First-principles data

Calculations on the (010) face of CsAgS3 (C2/c) with the study of adsorption in HSE06 (starting from r2SCAN+rVV10's structures) yield an adsorption energy of CO by HSE06 of -0.09 eV.
Calculations on TaPd6Cu5 (Cmmm) with r²SCAN yield a shear modulus of 61 GPa and a Young's modulus of 164 GPa.
With r2SCAN+rVV10, we obtain for La2PdI2 (R-3m) a theoretical band gap of 0.00 eV.
Calculations on the (118) face of WRu2 (I41/amd) with r²SCAN yield a surface energy of 2.92 J/m².
With r²SCAN, we obtain for TiSn2O4 (P42/mbc) a density of 5.37 g/cm³, an energy above competing phases of 18 meV/atom and a cohesive energy of 5.40 eV/atom.
Calculations on the (0001) face of DySbTe3 (R3m) with r2SCAN+rVV10 (remark: may be polar) yield a surface energy of 0.24 J/m².
Calculations on Sr7CdSn8F48 (Fm-3m) with r2SCAN0 yield a density of 3.30 g/cm³ and an energy above competing phases of 11 meV/atom.
With r2SCAN+rVV10, we obtain for the (111) face of LiSiF5 (C2/c) (remark: perhaps lowered by a distortion) a surface energy of 0.29 J/m².
Calculations on barium orthovanadate (Ba3V2O8) (R-3m) with r²SCAN yield a shear modulus of 35 GPa and a Young's modulus of 92 GPa.
With a fit to the RPA's screening (on r2SCAN's bands), we obtain for In3AsSe6 (P-1) an inverse range of the screening of 1.17 Å⁻¹.
Calculations on CaNdTe2 (P4/nmm) with r²SCAN yield a volume of 32.1 Å³ per atom.
Calculations on MnBe7Sn8Sb16 (I-4) with r²SCAN yield a net moment of 0.00 μB per atom.
With r2SCAN+rVV10, we obtain for TbGaSn2O7 (P21/c) a shear modulus of 44 GPa and a Young's modulus of 116 GPa.
Calculations on the (210) surface of TiIrGe (Pnma) with r²SCAN (remark: on (210), O next to Ti, H to Ir) yield an energy of H2O's fragments side by side in r2SCAN of -1.94 eV.
With the study of doping limits (r2SCAN, against HSE06's band edges), we obtain for silver metagermanate (Ag2GeO3) (P212121) a n-type doping limit below the conduction-band bottom of -0.41 eV and a p-type doping limit above the valence-band top of -0.36 eV.
With r2SCAN+rVV10, we obtain for Sb16Te3 (R-3m) a net moment of 0.00 μB per atom.
Calculations on the (10-13) face of LiAl5 (P6/mmm) with r2SCAN+rVV10 yield a surface energy of 0.79 J/m².
With r2SCAN+rVV10, we obtain for NbPdTe2 (P21/c) a net moment of 0.00 μB per atom.
With r²SCAN, we obtain for V2RuPt (I4/mmm) a largest atomic moment of 0.86 μB, a magnetisation of 0.00 T, a size of the spin polarisation at Fermi level of 0.00 % and a lead of parallel spins over the best other order of -19 meV per magnetic atom.
With HSEsol, we obtain for Pb7PdGa16Te16Se16 (P1) an energy of formation of -0.51 eV per atom.
Calculations on Li5InSe4 (P21/m) with r2SCAN+rVV10 yield a binding energy of a hydrogen-like donor of 27.6 meV, an orbital radius of a hydrogen-like donor of 17.4 Å and a static permittivity that screens a point charge of 14.9.
Calculations on CeAu2In (Fm-3m) with r²SCAN yield a bulk modulus of 85 GPa.
With RPBE, we obtain for Zr8N7 (C2/m) an adsorption energy of H by RPBE of -0.471 eV.
With r2SCAN+rVV10, we obtain for AgIn32As7P24 (Cmm2) a volume of 26.1 Å³ per atom.